## Bi2TiNbO7 (C2)
r2SCAN meta-GGA results
V/N: 13.5 Å^3/atom

## Li8Ta3W2Sb5O30 (No. 1)
r2SCAN meta-GGA results
V/N: 10.7 Å^3/atom